{"formula": "MgIn2SeSTe2", "sg": "P1", "xc": "WC", "remark": "doubtful: it includes the strain energy of another functional's geometry", "alloy formation enthalpy from the C2 parent compounds MgIn₂Se₂Te₂ and MgIn₂S₂Te₂ [meV per atom]": 0.216}